First-principles data

Compound & Case & Method & Distance from the gallium centre to a ligand fluorine atom [Å] & Ga-I internuclear distance [Å] & F–Ga–F angle [°] & Angle F-Ga-I [°] \\
\hline
gaseous GaF2I⁺ & doublet, cation of: difluoroiodogallium & ωB97X-D3(BJ) & 1.702 & 2.589 & 143 & 109 \\